Computed values

bilayer of WSiGeN4 (N-Ge-N-W-N-Si-N from the bottom) on WSiGeN4 (N-Si-N-W-N-Ge-N from the bottom) in AbBcBbA CbBaBbC stacking, sites lettered from the bottom, anions in capitals
functional: optB86b-vdW
remark: not checked against measurements
total energy minus that of the AbBcBbA BaAcAaB stacking: 31.69 meV per unit cell
perpendicular distance between facing atomic planes of neighbouring layers: 2.977 Å
ω_shear (rigid layers): 9.3 cm^-1
layer-breathing mode (LBM) frequency for rigid layers: 23.7 cm^-1